zinc-blende TiC [F-43m] by PBE -> mass per unit volume 3.760 g cm⁻³, avg. NN distance rNN 2.048 Å, lattice parameter a 4.729 Å, mean Ti-site bond distance (CN = 4) 2.048 Å; vs measured: TiC (Fm-3m): density = 4.95 g/cm³ (theoretical (fully dense))
2H-tungsten diselenide by PBE+D3(BJ) -> static dielectric constant κ 13.3; vs measured: static permittivity = 16 (in the basal plane)
LaVBi3 [Pbcm] by PBE -> lattice parameter a 13.65 Å, b 6.603 Å, lattice constant c 6.344 Å
lithium niobate [No. 12], ε = +1% along [010], all other strain components zero by r²SCAN+rVV10 (remark: doubtful) -> average electron effective mass 1.37 m₀
MgZn2Se3 [Immm] by MACE-MPA-0 (machine-learned potential) -> formation enthalpy -0.69 eV per atom
V2CoNiSi8 [R3m], +2% biaxial strain in the (0001) plane, other dimensions held by PBE -> density of states within about 0.4 eV of the Fermi energy 0.489 states/eV per atom, E_strain 11.60 meV atom⁻¹, average in-plane stress (tensile positive) 6.281 GPa
theta-alumina, (001) biaxial strain, ε = -1.6% by SCAN -> average electron effective mass 0.40 m₀
Sr2HfZrO6 [No. 87], (001) biaxial strain, ε = -0.5% by PBE -> average electron effective mass 0.68 m₀
TaCrC2 [No. 166], constrained to the TaWC2 lattice by PBE -> D(EF) 0.461 states/eV per atom, avg. Fermi velocity vF 4.670 10⁵ m/s, spin polarization P close to the Fermi level 25.56 %, largest local spin magnetic moment μ_spin 2.115 μ_B
WTeO6 [Fm-3m] by PBE0@PBE -> calculated E_gap 4.22 eV
In2GaAlSb4 [Pmm2] by PBE (remark: without LO-TO splitting) -> ω_max(Γ) 287 1/cm
zirconium carbosulfide MAX phase [No. 194] by PBEsol -> density of states within about 0.2 eV of the Fermi energy 0.197 states/eV per atom
TiWAl2 [No. 47] by PBEsol -> density of states within about 0.2 eV of the Fermi energy 0.521 states/eV per atom, avg. Fermi velocity vF 4.190 10⁵ m/s
CaMgTe4 [No. 14] by LAK -> atomic volume 34.2 Å³/atom
Cs2Ge2Cl3Br3 [No. 8], strained +1.5% in shear between [001] and [010] by revPBE -> calculated smallest valence-to-conduction band gap at the same k-point 0.253 eV
Sr3VSbBi2 [Cmce] by PBE -> formation enthalpy -0.61 eV per atom